Computed values

* the gas-phase ion-pair formation e⁻ + AsF2Br → AsF2⁺ + Br⁻ + e⁻: r2SCAN-D4//ωB97X-D3(BJ) (remark: not checked against measurements) thermochemical threshold energy at 0 K 8.78 eV